{"formula": "PtAuAgZn", "sg": "P4mm", "case": "Fe substituting for Pt, 1 in 8", "xc": "PBEsol", "substitution energy [eV]": 1.27}
{"formula": "Nb5Te4", "sg": "I4/m", "case": "B substituting for Te, 1 in 12", "xc": "rev-vdW-DF2", "remark": "doubtful: it includes the strain energy of another functional's geometry", "substitution energy [eV]": 0.92}
{"formula": "InAsO₄", "sg": "Cmcm", "case": "point defect Sn(In), 1 out of 8", "xc": "PBEsol", "substitution energy [eV]": 0.76}
{"formula": "K2SrBe2F8", "sg": "R-3m", "case": "Al substituting for Be, 1 in 8", "xc": "PBEsol", "substitution energy [eV]": 3.14}